Simulation summary

DFT-PBEsol gives ordered Mg0.6Zn0.4O (space group R-3m) an elastic stiffness coefficient c13 of 93.05 GPa, an elastic stiffness coefficient c33 of 325.1 GPa, an elastic stiffness coefficient c44 of 76.67 GPa, a Poisson's ratio from the Hill-averaged bulk and shear moduli of 0.271, an isotropic aggregate V_P of 7.697 km s⁻¹ and a polycrystalline transverse sound velocity of 4.316 km s⁻¹.
DFT-PBEsol predicts that Li2CaPbBr6 (space group R3) has a reciprocal of the direction-averaged inverse hole effective mass of 1.564 m₀, an arithmetic mean of the Voigt and Reuss shear moduli of 9.48 GPa, a VRH Young's modulus of 24.92 GPa, an elastic stiffness coefficient c11 of 36.45 GPa and an elastic stiffness coefficient c12 of 19.27 GPa.
DFT (r2SCAN) predicts that chalcopyrite silver aluminum ditelluride has a lowest Γ-point phonon frequency excluding acoustic modes (imaginary reported as negative) of 32.16 1/cm, an orientation-averaged phonon thermal conductivity at room temperature of 1.824 W/(m·K), an in-plane (⊥ c) lattice thermal conductivity at room temperature of 1.872 W/(m·K), a lattice thermal conductivity κ_L along c at room temperature of 1.727 W/(m·K) and an average lattice thermal conductivity of the isotopically pure crystal at room temperature of 1.831 W/(m·K).
DFT (LDA) predicts that IrRhIn2 (space group P4/mmm) has a volume of 16 Å³/atom.
DFT (LDA) predicts that Ti3V3C4Si2 (space group P3m1) has a N(E) within ~0.4 eV of E_F of 0.426 states/eV per atom.
HISS predicts that ZrTi2N (space group C2/m) has a volume of 15 Å³/atom.
r2SCAN+D3(BJ)-ATM gives CsKNb2O6 (space group R3m) an ε(0) of 18.
hybrid DFT (HSE06) predicts that FeRh4 (space group I4/m) (remark: not the ground state) has a volume of 14 Å³/atom.